Simulation summary

Formula; Theory; Remark; ΔEv (film relative to the substrate) [eV]; ΔEc (film relative to the substrate) [eV]
F-43m TiCoSb(110) on F-43m GaAs(110); r2SCAN+rVV10 with HSE06 band edges; -; 0.362; 0.457
C2/m HgCdO2(11-1) on a Fm-3m SrF2(110) substrate; r2SCAN+rVV10 with HSE06 band edges; -; 3.03; -4.20
Pnma GeSe(100) on a Fm-3m SrO(100) substrate, fit 2; r2SCAN+rVV10 with HSE06 band edges; -; 1.65; -1.80
I4_1/a ZrGeO4(001) on a Fd-3m Lu2Ti2O7(100) substrate; r2SCAN+rVV10 with HSE06 band edges; -; 0.157; 1.71
P-4m2 Si3Ge(112) [diamond structure (110)] on a F-43m ScNiSb(110) substrate; r2SCAN+rVV10 with HSE06 band edges; -; -0.000427; 0.464
P63/mmc BN(0001) on F-43m InP(110); r2SCAN+rVV10 with HSE06 band edges; -; -1.07; 3.06
Fd-3m MgSc2S4(110) on a P-4m2 CdZnTe2(100) [zincblende (110)] substrate; r2SCAN+rVV10 with HSE06 band edges; -; -1.62; -0.537
R-3 MgTiO3(01-12) on a R-3m SrCN2(01-12) substrate; r2SCAN+rVV10 with HSE06 band edges; -; -1.56; -0.704
I4/mmm Sr2TiO4(001) on a P4_2/mnm SnO2(100) substrate; r2SCAN+rVV10 with HSE06 band edges; -; 2.03; 2.71
Pmc21 ScAlN2(010) [wurtzite (10-10)] on R-3c Al2O3(01-12), fit 2; r2SCAN+rVV10 with HSE06 band edges; -; 2.86; -1.12
Pnma NdRhO3(001) on a P4_2/mnm SnO2(100) substrate; r2SCAN+rVV10 with HSE06 band edges; 4f levels left out; 1.46; 0.874
Pnma SnSe(100) on Fm-3m Mg2Si(110); r2SCAN+rVV10 with HSE06 band edges; -; -0.627; -0.182
Fm-3m Rb2Te(111) on a R-3m Ca2Pt3O8(0001) substrate; r2SCAN+rVV10 with HSE06 band edges; -; 0.972; 0.530
R-3m Sb2Te2Se(0001) on a R-3m Sr2NI(0001) substrate; r2SCAN+rVV10 with HSE06 band edges; -; 1.47; -1.13
Fm-3m RbCl(110) on a Fm-3m BaO(100) substrate; r2SCAN+rVV10 with HSE06 band edges; -; -2.53; 0.533
C2/c CaGa4O7(20-1) on R-3m Al4C3(0001); r2SCAN+rVV10 with HSE06 band edges; -; -2.70; -0.356
P4_2/mnm CoF2(100) on a Pnma CaSnO3(100) substrate, fit 2; r2SCAN+rVV10 with HSE06 band edges; -; 0.547; 1.31
P-3m1 MgI2(0001) on a R-3m KPrS2(0001) substrate; r2SCAN+rVV10 with HSE06 band edges; 4f levels left out; -3.48; -2.42
P4_12_12 SiO2(100) on an I4/mmm Ba2ZnN2(001) substrate; r2SCAN+rVV10 with HSE06 band edges; -; -4.49; 1.88
Fd-3m Si(100) on R-3m TlBiS2(10-14); r2SCAN+rVV10 with HSE06 band edges; -; -0.532; 0.187
Cmcm DyCl3(001) on a Pm-3m BaSnO3(100) substrate; r2SCAN+rVV10 with HSE06 band edges; 4f levels left out; -2.02; 0.185
Fd-3m ZnRh2O4(110) on a Fm-3m BaF2(110) substrate; r2SCAN+rVV10 with HSE06 band edges; -; 4.10; -1.80
I-42d SiO2(001) on a R-3m NaLuS2(10-14) substrate; r2SCAN+rVV10 with HSE06 band edges; -; -3.52; 1.06
R-3m Sr3V2O8(0001) on a Pmc2_1 AlInN2(010) [wurtzite (10-10)] substrate; r2SCAN+rVV10 with HSE06 band edges; -; -2.53; 0.186
R-3c NdAlO3(0001) on a P4_2/mnm MgF2(101) substrate; r2SCAN+rVV10 with HSE06 band edges; 4f levels left out; 2.65; -1.31
Fm-3m MgO(100) on P63/mmc MgMoN2(10-12); r2SCAN+rVV10 with HSE06 band edges; -; -3.33; 2.08
F-43m CdS(110) on a F-43m InAs(110) substrate; r2SCAN+rVV10 with HSE06 band edges; -; -1.31; 0.505
P4/ncc Sr3SiO5(101) on a P6_3mc CdSe(10-10) substrate; r2SCAN+rVV10 with HSE06 band edges; -; -1.24; 2.92
R-3m Ba2NF(10-14) on a Fd-3m Si(110) substrate, fit 3; r2SCAN+rVV10 with HSE06 band edges; -; -0.500; 0.223
C2/c SrGeO3(10-1) on a R-3m Bi2GeTe4(0001) substrate; r2SCAN+rVV10 with HSE06 band edges; -; -2.96; 1.97
F-43m BAs(110) on an Amm2 BaTiO3(010) substrate, fit 2; r2SCAN+rVV10 with HSE06 band edges; -; 2.78; 1.02
Pmc2_1 ScAlN2(110) [wurtzite (10-10)] on an I-42d CuInSe2(110) substrate; r2SCAN+rVV10 with HSE06 band edges; -; -1.11; 2.36